Simulation summary

formula	space group	case	theory	remark	result
GePdPtSi	Pmc21	1 + 1 superlattice	MACE-MPA-0 (machine-learned potential)	-	K0 146 GPa
CsLuSSe	P2/m	1 + 1 superlattice	SevenNet-l3i5 (machine-learned potential)	-	volume 30.1 A^3/atom
LaPt2AlSi	P4/nmm	-	optB88-vdW	-	N(E) within ~0.4 eV of EF 0.533 states/eV per atom
IrNi	Pmmm	3 + 3 superlattice	DFT (PBE)	-	volume 12.9 A^3/atom
AlAs4GaIn4Sb2	P3m1	1 + 1 superlattice	DFT (PBEsol)	-	formation energy per atom -0.18 eV per atom
A-type O3Y2	-	-	mBJ	-	reciprocal of the direction-averaged inverse hole effective mass 1.196 m_e
GaLaPd2Sb	P4/nmm	1 + 1 superlattice	DFT (PBE)	-	volume 21.5 A^3/atom
PbI2	-	sheet, two layers, parallel, I over Pb	r2SCAN+D3(BJ)	-	interlayer binding energy Eb of the two sheets 0.158 J m⁻²
InS	-	sheet, two layers, turned 180°, S over a hollow	rVV10	-	E_vac − E_VBM 6.18 eV
AlGaSb2	P3m1	-	mBJ	-	computed band-gap energy 0.68 eV
SeTe2Y2	-	atomically thin sheet, two layers, parallel, Te over Te	DFT-LDA	-	E_vac − E_VBM 5.88 eV
AgCo2Pd	P-6m2	4 + 4 superlattice	PET-OMat-S (machine-learned potential)	-	volume 14.0 A^3/atom
CsSnBr2Cl	P4/mmm	-	MS2	doubtful: it includes the strain energy of another functional's geometry	formation energy per atom -1.38 eV per atom
NbWSe2S2	P-6m2	4 + 4 superlattice	DFT-LDA	-	N(E) within ~0.4 eV of EF 0.394 states/eV per atom
MoSe2	-	atomically thin sheet, two layers, parallel, Se over Se	HSE06@PBE	-	computed minimum direct band gap 2.143 eV
GeSiTaY	Pc	2 + 2 superlattice	DFT (PBE)	-	volume 18.6 A^3/atom